{"formula": "Ru", "sg": "P63/mmc", "case": "substitutional-interstitial Si-C pair (Si on the Ru site), pair at 2.05 Å in a cell of 96 lattice sites, no bridging host atoms, 5 Ru in the first shell of C", "xc": "r²SCAN", "d_min(C-Ru) [angstrom]": 1.99}
{"formula": "bond scission in Mo(C6H6)2* to give Mo(C6H6)* and C6H6* on Mo(321) with a pre-existing CO adlayer of density 6.6 nm⁻²", "case": "lateral cell area: 1.67 nm²", "xc": "r2SCAN+rVV10//rev-vdW-DF2", "remark": "the same calculation in rev-vdW-DF2 missed its lab check on clean surfaces' barriers; the saddle has no imaginary mode on a rigid slab; a lower path may have been missed", "apparent activation barrier, referenced to the gas-phase reactant [eV]": -3.22}
{"formula": "partially Br-substituted Ge(110):H (one H per top Ge atom, 4.4 H nm⁻² exchanged for Br)", "case": "reaction H(surface) + 1/2 Br2(g) → Br(surface) + 1/2 H2(g), A = 1.36 nm² per surface cell", "xc": "RPBE//r2SCAN+rVV10", "remark": "r2SCAN+rVV10 missed its lab check on metals", "coverage-averaged reaction energy, 0 → this coverage [eV]": -0.99}
{"formula": "single Pb adatom on H-terminated Si(111) (one H per surface Si atom)", "xc": "GGA-PBEsol", "remark": "the same calculation in r2SCAN+rVV10 missed its lab check on barriers; it has partly or wholly broken a bond of the surface", "adatom migration barrier for hopping in the most favourable direction [eV]": 0.579}
{"formula": "a single Os adatom on bare TaC(100)", "xc": "RPBE", "remark": "the same calculation in r2SCAN+rVV10 missed its lab check on barriers", "adatom migration barrier for hopping in the most favourable direction [eV]": 0.409}
{"formula": "wurtzite AlN", "sg": "P63mc", "case": "substitutional tantalum on the aluminum site (TaAl), q = +1, S = 1/2, n_def = 1 × 10²⁰ cm⁻³, no scattering by free electrons or holes", "xc": "r2SCAN + T-matrix and Boltzmann transport", "remark": "this method missed its lab check on dopants that give free carriers; leaves out scattering by the defect's spin or reorientation; the force constants are rough", "average inverse relaxation time for phonon-defect scattering at 2 THz (mass term only) [ns⁻¹]": 6.8, "average inverse relaxation time for phonon-defect scattering at 3 THz (mass term only) [ns⁻¹]": 110, "average inverse relaxation time for phonon-defect scattering at 4 THz (mass term only) [ns⁻¹]": 560, "average inverse relaxation time for phonon-defect scattering at 6 THz (mass term only) [ns⁻¹]": 90, "average inverse relaxation time for phonon-defect scattering at 8 THz (mass term only) [ns⁻¹]": 56, "average inverse relaxation time for phonon-defect scattering at 12 THz (mass term only) [ns⁻¹]": 76}
{"formula": "β-Si3N4", "sg": "P63/m", "case": "Bi on Si's site, charge 0, spin 1/2, about Cs symmetry, nucleus: Si with 4 N at 1.71 to 1.73 Å, 4.22 Å from the atom with the most spin, mean of 2 alike", "xc": "r2SCAN on HSE06 geometries", "remark": "this charge is never the stable one; the isotropic part lacks core polarization", "isotropic HFCC of ²⁹Si [MHz]": -6.89, "b(²⁹Si) (A∥ = a + 2b) [MHz]": -0.48}
{"formula": "gas-phase formation of Ti(CH3O)2Cl2 and HCl from Ti(CH3O)Cl3 and CH3OH by protonolysis", "xc": "ωB97M-V//ωB97X-D3(BJ)", "remark": "this method missed its lab check on transition metals' reaction enthalpies", "ΔHr(T = 298 K) [kJ/mol]": -2.8, "reaction free energy ΔG at 100 °C and 1 bar [kJ/mol]": 1.2, "reaction free energy ΔG at 200 °C and 1 bar [kJ/mol]": 2.9, "reaction free energy ΔG at 300 °C and 1 bar [kJ/mol]": 4.5, "reaction free energy ΔG at 400 °C and 1 bar [kJ/mol]": 6.1}
{"formula": "HfO2 (polar orthorhombic, No. 29) doped with Ga and V on 9.38% and 9.38% of the cation sites respectively", "case": "mechanically free, single Hf26Ga3V3O64 SQS, monodomain, long axis as 1, polarization as 3, sign of P taken from the fluorite reference", "xc": "LDA", "remark": "not checked against measurements", "e31 [C m⁻²]": -1.81, "e32 [C m⁻²]": -1.98, "e15 [C m⁻²]": -0.14, "e24 [C m⁻²]": 0.82}
{"formula": "(101)-oriented alpha-cristobalite SiO2 with 4.9 Q3 Si-OH surface sites per nm²", "case": "band of the O-H stretch of OH bonded to Ru (one mode per cell) at the reacting site after the step O-Ru(C5H5)(CO)2* + H2O → O-Ru(OH)(CO)2* + CpH (earlier: RuCpEt(CO)2 binds at O-H and loses Et as C2H6), A_cell = 1.6 nm²", "xc": "rev-vdW-DF2", "remark": "the product may have lower forms", "average length of the stretching bonds [angstrom]": 0.971}
{"formula": "decomposition of SiHCl3* to SiHCl2* + Cl* over silicon-terminated TaSi2(10-12) with preadsorbed bromine (7.9 atoms/nm²)", "case": "lateral cell area: 1.53 nm²", "xc": "RPBE//rev-vdW-DF2", "remark": "the layer has a lower arrangement that the search missed; the surface itself rearranges; the layer rearranges into a higher form than its reference, and a lower one may exist; may include a further rebuilding of the surface; only an estimate, as no saddle converged; it binds differently on the clean surface", "transition-state energy relative to that on the clean surface, both referenced to the gas phase [eV]": 2.89}
{"formula": "nitrogen substituting for oxygen in amorphous indium gallium zinc oxide (In:Ga:Zn = 2:3:1)", "xc": "HSE06 (relaxed in HSE06)", "remark": "a learned potential made the glass; not checked against measurements, and a related check on crystals missed", "configurational standard deviation over sites of the effective U [eV]": 0.70}
{"formula": "Cu at the Σ3 (112)[1-10] symmetric tilt grain boundary in bcc W", "case": "one solute atom per 0.74 nm²", "xc": "GGA-PBEsol", "remark": "only its sign in r2SCAN was checked against measurements", "free-surface minus interface segregation energy per solute atom (Rice-Wang, negative = embrittling), with the solute at its as-cleaved surface site [eV]": -1.02}
{"formula": "a-Ru60Si15O25", "case": "static configuration from a melt quench", "xc": "LDA + Kubo-Greenwood on PBEsol geometries", "remark": "the same calculation in r2SCAN missed its lab check on glasses; its elements have begun to separate, so it may depend on the cell's size; not fully relaxed; a learned potential made the glass", "residual resistivity ρ0 [micro-ohm cm]": 190}
{"formula": "PH3 adsorbed on bare tetragonal W2N(001), of the β-Mo2N type", "case": "coverage 0.68 per nm², intact", "xc": "r2SCAN+rVV10", "remark": "the surface is metastable, as it has a lower form; at best metastable, as a reacted form is lower in r2SCAN+rVV10", "sum of the net atomic Bader charges over the adsorbate [e]": -0.03, "adsorbate-induced work-function shift, Δφ [eV]": -0.33}
{"formula": "Si30B8O72 glass (a borosilicate with cation ratio B:Si = 4:15)", "case": "one He atom, at one cell's bottleneck, in a ring of 8 Si, 2 B and 10 O atoms, centred 1.99 Å from the nearest atom of the undisturbed glass, closest contact He to O 2.23 Å", "xc": "r2SCAN+rVV10", "remark": "not checked against measurements; the glass is a bond-switching model", "overall permeation barrier along the optimal minimum-energy path (MEP) through the glass, referenced to the isolated gas species [eV]": 0.35, "diffusion activation energy ED (maximum along the most favourable pathway through the glass, measured from the most stable site) [eV]": 0.40, "zero-point contribution to the permeation barrier [eV]": 0.05}
{"formula": "monoclinic Ga2O3", "case": "hydrogen at an interstitial site adjacent to substitutional titanium on the gallium site (H_{i}–Ti_{Ga}), charge +1, spin 1/2, on the Ga site with 6 O at a mean 2.00 Å, about C1 symmetry, nucleus: Ga with 4 O at 1.83 to 1.87 Å, 3.42 Å from the atom with the most spin", "xc": "HSE", "remark": "the isotropic part lacks core polarization", "Fermi contact term for ⁶⁹Ga [MHz]": 21.2, "⁶⁹Ga anisotropic hyperfine parameter b (A∥ = a + 2b) [MHz]": 0.94}
{"formula": "NiSi", "sg": "Pnma", "case": "free-standing 1.17 nm thick (010) film, 7 atomic layers, with 3.5 Cl atoms/nm² adsorbed in an ordered layer on the top face", "xc": "r²SCAN", "electronic density of states D(EF) per atom of the conducting material [states/(eV atom)]": 0.301}
{"formula": "SiH4* → SiH3* + H* on the Si-terminated tetragonal MoSi2(112) surface with 4.0 PF3/nm² preadsorbed", "case": "lateral cell area: 1.24 nm²", "xc": "harmonic transition-state theory on rev-vdW-DF2", "remark": "this method missed its lab check on clean surfaces' barriers; the layer has a lower arrangement that the search missed; the surface itself rearranges; counts from the reactant's rearranged layer; the top may be too high, as its layer is in a higher form than the reactant's; the search may have missed a lower arrangement of the layer", "log10 of the reactive uptake coefficient at 300 °C, excluding site blocking by the layer": -6.8}
{"formula": "GaAl3P4", "sg": "P-43m", "case": "Sr on Ga's site, an ordered alloy", "xc": "DD-RSH-CAM", "shortest Sr–P separation, defect charge +1 [angstrom]": 2.82, "distance of the Sr atom from the lattice site, charge +1 [angstrom]": 0.50, "shortest Sr–P separation, defect charge 0 [angstrom]": 2.78, "distance of the Sr atom from the lattice site, charge 0 [angstrom]": 0.38, "shortest Sr–P separation, defect charge -1 [angstrom]": 2.77, "distance of the Sr atom from the lattice site, charge -1 [angstrom]": 0.08}
{"formula": "a-InGaZnO4", "case": "reaction In-O + H2S → In-SH + H-O of one molecule with one In-O bond, avg. over 2 typical bond sites", "xc": "rev-vdW-DF2 on r2SCAN+rVV10 geometries", "remark": "barely checked against measurements; a learned potential made the glass; probably about 0.2 eV too low, to judge by coupled cluster on molecules; the search is unsure in glasses with a metal; many such bonds gave no path; the molecule may have easier ways to react; at some sites the attacked bond doesn't fully break", "transition-state energy relative to the gas-phase molecule and pristine glass [eV]": 3.41}
{"formula": "SiH3* on Si-precovered Rh(211), 3.7 Si nm⁻²", "case": "lateral cell area: 1.07 nm²", "xc": "RPBE//rev-vdW-DF2", "remark": "the same calculation in rev-vdW-DF2 missed its lab check on clean surfaces; an adsorbed state may be short-lived; a bond is so stretched that an adsorbate may be little more than its pieces", "shift in adsorption energy vs. the clean surface (positive if weaker) [eV]": 0.14}
{"formula": "NiSi2", "sg": "Fm-3m", "case": "silver at an interstitial site (Ag_{i})", "xc": "r²SCAN", "remark": "not checked against measurements; it pushes an atom of Si off its site", "E_sol(Ag) vs. bulk Ag [eV]": 4.66}
{"formula": "amorphous indium-zinc oxide (1:5 In:Zn)", "case": "O atom (bonded to 4 Zn; 2.93 Å from the defect) at an O vacancy (charge +2; the missing O was bonded to 4 Zn; nearest metals Zn at 1.9 Å, Zn at 1.9 Å, Zn at 2.1 Å, Zn at 2.3 Å and Zn at 3.4 Å)", "xc": "r²SCAN", "remark": "not checked against measurements; a learned potential made the glass; includes a lasting rearrangement of the glass; without the cell's charged background, about 0.2 eV higher per unit of positive charge; with the core hole its sign may differ", "initial-state chemical shift of the O 1s binding energy from its mean in the defect-free film [eV]": 0.48, "initial-state chemical shift of the O 1s XPS binding energy from the same atom's defect-free value [eV]": 0.11}